Calculated properties

r²SCAN+rVV10 gives zinc indium selenide (ZnIn$_{2}$Se$_{4}$) in I$\bar{4}$, No. 82 a binding energy of a hydrogen-like donor of 19.9 meV, an orbital radius of a hydrogen-like donor of 35.5 Å and a static permittivity that screens a point charge of 10.2.
r²SCAN gives Mg$_{3}$TeO$_{6}$ in R$\bar{3}$, No. 148 a binding energy of a hydrogen-like donor of 115.1 meV, an orbital radius of a hydrogen-like donor of 7.4 Å and a static permittivity that screens a point charge of 8.5.
r²SCAN predicts that magnesium indium gallium oxide (Mg$_{3}$InGaO$_{6}$) in R3m, No. 160 has a binding energy of a hydrogen-like donor of 79.5 meV, an orbital radius of a hydrogen-like donor of 10.8 Å and a static permittivity that screens a point charge of 8.4.
r²SCAN predicts that lithium cadmium tin sulfide (Li$_{2}$CdSnS$_{4}$) in Pmn2$_{1}$, No. 31 has a binding energy of a hydrogen-like donor of 82.2 meV, an orbital radius of a hydrogen-like donor of 11.8 Å and a static permittivity that screens a point charge of 7.5.
r²SCAN+rVV10 gives 2H-MoS$_{2}$ a binding energy of a hydrogen-like donor of 72.2 meV, an orbital radius of a hydrogen-like donor of 9.1 Å and a static permittivity that screens a point charge of 11.1.
r²SCAN predicts that magnesium tin oxide (Mg$_{2}$Sn$_{3}$O$_{8}$) in P6$_{3}$mc, No. 186 has a binding energy of a hydrogen-like donor of 64.9 meV, an orbital radius of a hydrogen-like donor of 12.3 Å and a static permittivity that screens a point charge of 9.0.
r²SCAN+rVV10 predicts that cadmium zinc sulfide (Cd$_{3}$ZnS$_{4}$) in P$\bar{4}$3m, No. 215 has a binding energy of a hydrogen-like donor of 30.5 meV, an orbital radius of a hydrogen-like donor of 26.5 Å and a static permittivity that screens a point charge of 8.9.
r²SCAN+rVV10 predicts that In$_{2}$TeSe$_{2}$ in I4$_{1}$md, No. 109 has a binding energy of a hydrogen-like donor of 37.5 meV, an orbital radius of a hydrogen-like donor of 22.1 Å and a static permittivity that screens a point charge of 8.7.